First-principles data

| crystal | case | functional | remark | result |
|---|---|---|---|---|
| an O vacancy near the interface of amorphous SiO2 on β-Ga2O3(-201) | 3.8 Å into the β-Ga2O3 from interface 2, at a site bonded to 3 Ga | r2SCAN meta-GGA | one site in one model; a metastable level in HSE06; the same calculation in HSE06 missed its lab check | E(+2/+1) − EV(β-Ga2O3) 2.09 eV; E(+1/0) − EV(β-Ga2O3) 1.48 eV |
| an O vacancy with added N near the interface of amorphous Al2O3 on β-Ga2O3(-201) | 0.7 Å into the amorphous Al2O3 from interface 2 | r2SCAN meta-GGA | one site in one model; the same calculation in HSE06 missed its lab check | E(0/-1) − EV(β-Ga2O3) 1.57 eV |